Calculated properties

Si–N bond cleavage by aqueous H$_{2}$F$_{3}$⁻ in the silicon nitride cluster model Si(NH$_{2}$)$_{2}$(OH)-N(SiH$_{3}$)$_{2}$ (3 additional explicit water molecules, 1 M etchant, associative mechanism) was studied in ωB97M-V/SMD//B3LYP-D4 (remark: this method missed its lab check), where its ΔG$_{IM4}$ relative to the sum of the isolated reactants (adduct, T = 25 °C) equals -8.7 kJ/mol, its ΔG for forming the fifth intermediate, an adduct, from the separate reactants at 25 °C equals -24.9 kJ/mol, its G$_{rel}$ of the 6th TS (Si–N bond scission, T = 25 °C, zero at separated reactants) equals -13.8 kJ/mol and its Gibbs free energy of the product complex relative to the separated reactants at 25 °C equals -105.8 kJ/mol.